First-principles data

## AlPtSi [F4̄3m, no. 216]
DFT (r2SCAN) results
elastic tensor component C11: 204 GPa
elastic tensor component C12: 147 GPa
elastic tensor component C44: 58.2 GPa

## RbCrUO6(OH)·H2O [P21/c]
DFT (r2SCAN) results
elastic tensor component C44: 21.6 GPa
elastic tensor component C55: 10.4 GPa
elastic tensor component C66: 8.4 GPa
elastic tensor component C15: 2.5 GPa
elastic tensor component C25: 10.2 GPa
elastic tensor component C35: -3.8 GPa

## YCuP [P-6m2]
DFT (r2SCAN) results
elastic tensor component C11: 251 GPa
elastic tensor component C12: 84.2 GPa
elastic tensor component C13: 54.0 GPa
elastic tensor component C33: 184 GPa
elastic tensor component C44: 78.4 GPa

## Pd8AuSe2 [Cm]
DFT (r2SCAN) results
elastic tensor component C44: 37.2 GPa
elastic tensor component C55: 20.8 GPa
elastic tensor component C66: 36.7 GPa
elastic tensor component C15: -6.5 GPa
elastic tensor component C25: 14.7 GPa
elastic tensor component C35: -3.5 GPa

## C16H20CoN14S2 [P-1]
r²SCAN+rVV10 results
elastic tensor component C24: 0.6 GPa
elastic tensor component C25: -0.9 GPa
elastic tensor component C26: 1.9 GPa
elastic tensor component C34: -8.5 GPa
elastic tensor component C35: -4.6 GPa
elastic tensor component C36: 3.6 GPa

## α-KNO₃
DFT (r2SCAN) results
elastic tensor component C44: 10.6 GPa
elastic tensor component C55: 8.8 GPa
elastic tensor component C66: 7.1 GPa

## As₂PSe₃Y₆ [C2/m, no. 12]
DFT (r2SCAN) results
elastic tensor component C44: 83.2 GPa
elastic tensor component C55: 46.0 GPa
elastic tensor component C66: 42.0 GPa
elastic tensor component C15: 19.5 GPa
elastic tensor component C25: -9.5 GPa
elastic tensor component C35: -6.5 GPa

## Mg₂₃SY₆ [Fm3̄m, no. 225]
DFT (r2SCAN) results
elastic tensor component C11: 63.7 GPa
elastic tensor component C12: 36.3 GPa
elastic tensor component C44: 38.0 GPa

## Ba₄Pd₃ [I4̄3d, no. 220]
DFT (r2SCAN) results
elastic tensor component C11: 49.6 GPa
elastic tensor component C12: 15.3 GPa
elastic tensor component C44: 8.6 GPa

## Cu2ZnSnSe2S2 [Fmm2]
DFT (r2SCAN) results
elastic tensor component C11: 113 GPa
elastic tensor component C12: 33.8 GPa
elastic tensor component C13: 57.9 GPa
elastic tensor component C22: 126 GPa
elastic tensor component C23: 57.4 GPa
elastic tensor component C33: 95.2 GPa

## Ca2MnNb2O8 [C2/c]
r²SCAN+U results
elastic tensor component C11: 152 GPa
elastic tensor component C12: 90.0 GPa
elastic tensor component C13: 74.8 GPa
elastic tensor component C22: 159 GPa
elastic tensor component C23: 105 GPa
elastic tensor component C33: 236 GPa

## Hf₂In₂Ti₃ [C2/m, no. 12]
DFT (r2SCAN) results
elastic tensor component C11: 149 GPa
elastic tensor component C12: 93.5 GPa
elastic tensor component C13: 63.5 GPa
elastic tensor component C22: 124 GPa
elastic tensor component C23: 81.4 GPa
elastic tensor component C33: 165 GPa